First-principles data

- 4H-SiC, Ga_Si–Si_C, 4H polytype, charge 0, spin 1/2, on the hexagonal site of Si and the quasi-cubic site of C, about Cs symmetry, nucleus: Si with 3 C at 1.87 to 1.88 Å and 1 Si at 2.15 Å, 2.15 Å from the atom with the most spin, mean of 2 alike: r2SCAN on HSE06 geometries (remark: the isotropic part lacks core polarization) ²⁹Si isotropic hf coupling (Axx + Ayy + Azz)/3 5.53 MHz, silicon-29 dipolar hyperfine coupling constant (A∥ − A_iso)/2 -2.65 MHz
- diamond cubic Si, Ga_Si–Cr_i, charge 0, spin 5/2, about C3v symmetry, nucleus: Si with 3 Si at 2.34 to 2.39 Å, 1 Ga at 2.47 Å and 1 Cr at 2.74 Å, 2.74 Å from the atom with the most spin, mean of 3 alike: PBEsol on HSE06 geometries (remark: the isotropic part lacks core polarization) ²⁹Si isotropic hf coupling (Axx + Ayy + Azz)/3 1.47 MHz, silicon-29 dipolar hyperfine coupling constant (A∥ − A_iso)/2 -1.86 MHz
- zircon-type HfSiO4, Y_Hf–Y_Hf, charge 0, spin 1, about C2h symmetry, nucleus: Si with 4 O at 1.59 to 1.68 Å, 1.68 Å from the atom with the most spin, mean of 2 alike: HSE06 hybrid DFT (remark: the isotropic part lacks core polarization) ²⁹Si isotropic hf coupling (Axx + Ayy + Azz)/3 14.5 MHz, silicon-29 dipolar hyperfine coupling constant (A∥ − A_iso)/2 -0.61 MHz